SCAN predicts that KIrSe2 in R-3m, no. 166 has an average volume per atom of 22.4 A^3/atom.
PBEsol predicts that Zn6SSe2Te3 in Pm, no. 6 (+1.5% biaxial strain in the (001) plane) has an electron band mass of 0.09 mₑ.
r2SCAN predicts that YScNb3C4 in Cm has an electronic density of states near the Fermi level (within about 0.2 eV) of 0.317 states/eV per atom.
r2SCAN predicts that In5N4P in R3m (+2% uniaxial strain along [11-20]) has an average strain perpendicular to the loading direction of -0.650 %.
PET-MAD-S 1.6 (machine-learned potential) gives Pd6Cu in R-3, no. 148 an incompressibility of 170 GPa.
HSE06 gives BaPb3 in Pm-3m an average volume per atom of 33.1 A^3/atom.
PBEsol predicts that GaAl3BN5 in R3m, no. 160 (on the lattice of InAl3BN5) has a harmonic mean of the directional hole effective masses of 0.631 mₑ.
PBEsol predicts that Hf4Ni3 in P6/mmm (on the lattice of Ta4Ni3) has a C33 of 413.0 GPa, a C44 of 62.45 GPa, a ν (Hill average) of 0.324, an isotropic aggregate VP of 4.916 km/s, a polycrystalline shear wave velocity of 2.510 km/s and a Debye temperature from elastic wave velocities of 344.6 K.
TASK predicts that La2Pt4InPb3 in P-4m2, no. 115 (on the lattice of La2Pt4InSn3) (remark: doubtful) has an electronic density of states near the Fermi level (within about 0.2 eV) of 0.419 states/eV per atom.
mBEEF gives TiPt2S5Se in Cm, no. 8 (+1.5% uniaxial strain along [100]) a calculated smallest direct gap of 0.998 eV.
PBEsol gives Ga5NPAs3 in P1, no. 1 (Cm order with 42% unlike pairs) (remark: doubtful: it relaxed to a cell whose proportions differ from the given one's by over 8%) an average volume per atom of 19.5 A^3/atom.
HSE03 predicts that BSiSbN4 in R3, no. 146 has a calculated energy gap of 3.75 eV.
PBEsol gives Cu2ZnGaTe4 in I-4, no. 82 an average volume per atom of 26.3 A^3/atom.
HSEsol gives C2H7NS in Cc, no. 9 (at 3 GPa) a calculated smallest direct gap of 5.151 eV.
HSE06 gives Hf2MoCd in P4/mmm, no. 123 an electronic density of states near the Fermi level (within about 0.2 eV) of 0.472 states/eV per atom and a Fermi-surface average of vF of 5.097 10⁵ m/s.
r2SCAN gives Au6In5Bi in R32, no. 155 (+4.5% uniaxial strain along [1-100]) an average volume per atom of 23.1 A^3/atom.